| crystal | case | functional | remark | stable charge state at the a-Al2O3 VBM [e] | equilibrium charge state at EF = EC in a-Al2O3 [e] |
|---|---|---|---|---|---|
| interstitial hydrogen near the interface between amorphous Al2O3 and the underlying amorphous SiO2 | 3.0 Å into the amorphous Al2O3 from interface 1, bonded to 1 O at charge +1, bonded to 2 Al at charge -1 | HISS | one site in one model; shallow levels aren't counted; its depth differs with its charge | 1 | -1 |